Computed values

Crystal	Space group	Case	Functional	Remark	Result
triclinic CuWO4	-	Ni_W, 1 in every 4 substituted	r2SCAN	not the ground state	calculated E_gap (HOMO-LUMO) 0.000 eV
(100) CdBiS2Cl surface	C2/m	film thickness 12.7 Å	HSE06	-	surface energy γ 0.32 J m-2
Ruddlesden-Popper Sr2TiO4	-	Co_Ti, 1 in every 5 substituted	HSE06	doubtful: it includes the strain energy of another functional's geometry	ΔE_sub 7.54 eV
MgLa2Pd3As4	P-4m2	Cd_Mg, 1 in every 4 substituted	r²SCAN+SOC	-	density of states within about 0.4 eV of the Fermi energy 0.327 states/eV per atom